Q: What does DFT (PBEsol) give for TaNiSi₄ (R3̄m)?
A: The longitudinal sound velocity vl (polycrystalline) is 6.243 km/s, the S-wave velocity of the polycrystalline material is 3.320 km/s and the ΘD (elastic) is 451.6 K.

Task: estimate the PET-OMat-S (machine-learned potential) result for ordered In₀.₂Ga₀.₆Al₀.₂P (Cm).
Answer: longitudinal sound velocity vl (polycrystalline) 5.837 km/s, S-wave velocity of the polycrystalline material 3.365 km/s and ΘD (elastic) 397.7 K

Q: What does MACE-MPA-0 (machine-learned potential) give for ScMnNi₄ (F4̄3m)?
A: The longitudinal sound velocity vl (polycrystalline) is 5.598 km/s, the S-wave velocity of the polycrystalline material is 2.918 km/s and the ΘD (elastic) is 413.0 K.

Q: What does DFT (PBEsol) give for BeZn₃S₄ (I4̄2m)?
A: The longitudinal sound velocity vl (polycrystalline) is 5.953 km/s, the S-wave velocity of the polycrystalline material is 3.227 km/s and the ΘD (elastic) is 410.8 K.

Task: estimate the PET-OMAD-S (machine-learned potential) result for ordered MgZn₀.₂₅Cd₀.₇₅Al (P4̄3m).
Answer: longitudinal sound velocity vl (polycrystalline) 4.412 km/s, S-wave velocity of the polycrystalline material 2.181 km/s and ΘD (elastic) 262.5 K

Task: estimate the DFT (LDA) result for Zr₄PN₃ (Pm3̄m).
Answer: longitudinal sound velocity vl (polycrystalline) 7.713 km/s, S-wave velocity of the polycrystalline material 4.471 km/s and ΘD (elastic) 626.8 K

Q: What does PET-OMat-S (machine-learned potential) give for MnCo₂Pb (Fm3̄m)?
A: The longitudinal sound velocity vl (polycrystalline) is 4.427 km/s, the S-wave velocity of the polycrystalline material is 2.329 km/s and the ΘD (elastic) is 320.7 K.

Task: estimate the DFT (PBEsol) result for ordered Mg₀.₅Zn₀.₅Hf₁.₅Zr₀.₅ (I4/mmm).
Answer: longitudinal sound velocity vl (polycrystalline) 3.912 km/s, S-wave velocity of the polycrystalline material 2.133 km/s and ΘD (elastic) 258.2 K

Task: estimate the DFT (PBEsol) result for K₄Pd₂S₅O (Cm).
Answer: longitudinal sound velocity vl (polycrystalline) 3.809 km/s, S-wave velocity of the polycrystalline material 1.788 km/s and ΘD (elastic) 216.5 K

Q: What does DFT (PBEsol) give for Zr4PdPtSi4 (C2/m)?
A: The longitudinal sound velocity vl (polycrystalline) is 6.284 km/s, the S-wave velocity of the polycrystalline material is 3.619 km/s and the ΘD (elastic) is 468.8 K.

Q: What does DFT (PBEsol) give for ordered BaYAgSTe₀.₅Se₁.₅ (Cm)?
A: The longitudinal sound velocity vl (polycrystalline) is 3.956 km/s, the S-wave velocity of the polycrystalline material is 2.266 km/s and the ΘD (elastic) is 254.4 K.

Task: estimate the DFT (PBEsol) result for Nb₃MoRu₂ (Cmmm).
Answer: longitudinal sound velocity vl (polycrystalline) 6.050 km/s, S-wave velocity of the polycrystalline material 3.002 km/s and ΘD (elastic) 400.5 K

Task: estimate the DFT (PBEsol) result for TaRhNiMn (I4̄m2) (remark: not the ground state).
Answer: longitudinal sound velocity vl (polycrystalline) 5.096 km/s, S-wave velocity of the polycrystalline material 2.625 km/s and ΘD (elastic) 370.0 K

Q: What does DFT (PBEsol) give for Ti₄NbVSi₄ (P4/m)?
A: The longitudinal sound velocity vl (polycrystalline) is 7.886 km/s, the S-wave velocity of the polycrystalline material is 4.678 km/s and the ΘD (elastic) is 630.9 K.

Task: estimate the DFT (PBEsol) result for Nb₄V₃WAl₄ (P2/m).
Answer: longitudinal sound velocity vl (polycrystalline) 6.351 km/s, S-wave velocity of the polycrystalline material 3.443 km/s and ΘD (elastic) 458.7 K

Q: What does SevenNet-0 (machine-learned potential) give for Mg₂PbO₄ (Fd3̄m)?
A: The longitudinal sound velocity vl (polycrystalline) is 5.193 km/s, the S-wave velocity of the polycrystalline material is 2.578 km/s and the ΘD (elastic) is 371.6 K.